{"compound": "Y₄ZnS₂", "space_group": "#63", "method": "phonons alone in r2SCAN, at 300 K", "r2SCAN electron mean free path at 300 K [nm]": 2.6}
{"compound": "NaCaIn₄", "space_group": "#187", "method": "phonons alone in r2SCAN, at 300 K", "r2SCAN electron mean free path at 300 K [nm]": 9.5}
{"compound": "ZrTi₂SnN", "space_group": "#63", "method": "phonons alone in r2SCAN, at 300 K", "r2SCAN electron mean free path at 300 K [nm]": 4.9}
{"compound": "Sc3MgIr2", "space_group": "P4/mmm", "method": "phonons alone in r2SCAN, at 300 K", "r2SCAN electron mean free path at 300 K [nm]": 12.7}
{"compound": "ZrNb₂AlC₂", "space_group": "#194", "method": "phonons alone in r2SCAN, at 300 K", "r2SCAN electron mean free path at 300 K [nm]": 10.8}
{"compound": "SrRh₂P₂", "space_group": "#139", "method": "phonons alone in r2SCAN, at 300 K", "r2SCAN electron mean free path at 300 K [nm]": 4.0}
{"compound": "Ca₂Tl₂N", "space_group": "#164", "method": "phonons alone in r2SCAN, at 300 K", "r2SCAN electron mean free path at 300 K [nm]": 4.9}